Simulation summary

Calculations on lutetium copper oxide (Lu$_{2}$CuO$_{4}$) [#139] with r²SCAN yield a density of 9.68 g/cm³, a ΔE vs. competing phases of 74 meV/atom and an atomization energy per atom of 6.32 eV atom⁻¹.

With r²SCAN, we obtain for B$_{2}$MnNaO$_{5}$ [#15] a density of 3.17 g/cm³, a ΔE vs. competing phases of 16 meV/atom and an atomization energy per atom of 5.82 eV atom⁻¹.

With r²SCAN, we obtain for the Sc-Pt-Cu compound ScPtCu [#51] a density of 10.19 g/cm³, a ΔE vs. competing phases of 49 meV/atom, an atomization energy per atom of 5.36 eV atom⁻¹ and a DOS(E$_{F}$) of 0.52 per eV per atom.

With r²SCAN, we obtain for lithium copper sulfide (Li$_{4}$Cu$_{2}$S$_{3}$) [#2] a density of 2.84 g/cm³, a ΔE vs. competing phases of 16 meV/atom and an atomization energy per atom of 3.62 eV atom⁻¹.

Calculations on tungsten sulfoselenide [#160] with rev-vdW-DF2 yield a density of 8.46 g/cm³ and a ΔE vs. competing phases of 12 meV/atom.

Calculations on Bi$_{2}$O$_{7}$Se$_{2}$Th$_{3}$ [#129] with r2SCAN+rVV10 yield a density of 9.20 g/cm³, a ΔE vs. competing phases of 22 meV/atom and an atomization energy per atom of 6.52 eV atom⁻¹.

With r²SCAN, we obtain for rubidium orthovanadate [#114] a density of 3.83 g/cm³, a ΔE vs. competing phases of 42 meV/atom and an atomization energy per atom of 4.59 eV atom⁻¹.

Calculations on SrMn2O4 [Ama2] with r2SCAN+U+rVV10 yield a density of 5.32 g/cm³ and a ΔE vs. competing phases of 32 meV/atom.

With PBE, we obtain for Pu3Hf6C5 [R-3m] a density of 13.89 g/cm³, an atomization energy per atom of 6.90 eV atom⁻¹ and a DOS(E$_{F}$) of 0.97 per eV per atom.

With r²SCAN, we obtain for Rb2TlInH4 [C2/m] a density of 4.27 g/cm³, a ΔE vs. competing phases of 23 meV/atom and an atomization energy per atom of 2.08 eV atom⁻¹.

With PBE, we obtain for copper iron chloride (CuFeCl$_{4}$) [#112] a density of 2.65 g/cm³, a ΔE vs. competing phases of -94 meV/atom and an atomization energy per atom of 3.12 eV atom⁻¹.

Calculations on YMgPt2 [P63/mmc] with r²SCAN yield a density of 10.78 g/cm³, a ΔE vs. competing phases of 18 meV/atom, an atomization energy per atom of 5.41 eV atom⁻¹ and a DOS(E$_{F}$) of 0.38 per eV per atom.

With r²SCAN, we obtain for strontium europium thorium phosphide (SrEuTh$_{2}$P$_{4}$) [#119] a density of 6.43 g/cm³, a ΔE vs. competing phases of 30 meV/atom, an atomization energy per atom of 5.31 eV atom⁻¹ and a DOS(E$_{F}$) of 0.46 per eV per atom.

With r2SCAN+U, we obtain for Fe2GaF3 [C2] a density of 3.93 g/cm³.

Calculations on Ba2HfZrO6 [Fm-3m] with r²SCAN yield a density of 7.22 g/cm³, a ΔE vs. competing phases of 0 meV/atom and an atomization energy per atom of 6.94 eV atom⁻¹.

With r2SCAN+rVV10, we obtain for titanium tin sulfide (TiSnS$_{3}$) [#11] a density of 3.66 g/cm³, a ΔE vs. competing phases of 55 meV/atom and an atomization energy per atom of 4.59 eV atom⁻¹.

Calculations on potassium platinum arsenide (KPtAs) [#14] (without spin polarization) with r²SCAN yield a density of 6.58 g/cm³, an atomization energy per atom of 3.78 eV atom⁻¹ and a DOS(E$_{F}$) of 0.22 per eV per atom.

With r2SCAN+rVV10, we obtain for HfZr3O6Te2 [P4mm] a density of 7.27 g/cm³ and an atomization energy per atom of 6.98 eV atom⁻¹.

With r²SCAN, we obtain for titanium tantalum boride (TiTaB$_{4}$) [#71] a density of 8.54 g/cm³, a ΔE vs. competing phases of 4 meV/atom, an atomization energy per atom of 7.17 eV atom⁻¹ and a DOS(E$_{F}$) of 0.23 per eV per atom.

With PBE, we obtain for monoclinic Li$_{2}$MnO$_{3}$ a density of 3.83 g/cm³, a ΔE vs. competing phases of -58 meV/atom and an atomization energy per atom of 4.75 eV atom⁻¹. When Li2MnO3 (C2/m) is measured, the density is 3.9 g/cm³ (monoclinic).

With r2SCAN+rVV10, we obtain for Mn2Ni2Be [I4/mmm] a density of 7.24 g/cm³, a ΔE vs. competing phases of 29 meV/atom, an atomization energy per atom of 4.40 eV atom⁻¹ and a DOS(E$_{F}$) of 0.39 per eV per atom.

Calculations on CuF$_{4}$Fe$_{2}$O$_{2}$ [#136] with r²SCAN yield a density of 4.80 g/cm³, a ΔE vs. competing phases of 49 meV/atom and an atomization energy per atom of 4.48 eV atom⁻¹.

With r²SCAN, we obtain for cesium calcium tantalum oxide (Cs$_{2}$CaTa$_{2}$O$_{7}$) [#42] a density of 6.70 g/cm³, a ΔE vs. competing phases of 26 meV/atom and an atomization energy per atom of 6.19 eV atom⁻¹.

Calculations on Li2RhPd [Fm-3m] with PBE yield a density of 7.21 g/cm³, a ΔE vs. competing phases of 161 meV/atom, an atomization energy per atom of 3.31 eV atom⁻¹ and a DOS(E$_{F}$) of 0.57 per eV per atom.